Simulation summary

compound  symmetry  system  functional  E_vac − E_F [eV]
Sr3ZnAl4  Pmmn  (100) surface  DFT (r2SCAN)  3.25
Rh2HoP2  No. 129  (111) facet  DFT (r2SCAN)  4.37